Calculated properties

orthorhombic K₂PtS₂ [Cmc2₁], at 4 GPa; GW (G0W0 from PBE); calculated bandgap energy: 2.65 eV